First-principles data

Sr$_2$As$_2$O$_2$Te$_2$Se in C2/m was studied in r²SCAN+D3(BJ) (remark: doubtful: it includes the strain energy of another functional's geometry), where its E$_{mix}$ (ref. Sr$_2$As$_2$O$_2$Te$_3$ and Sr$_2$As$_2$O$_2$Se$_3$, both C2/m) equals -8.124 meV/atom.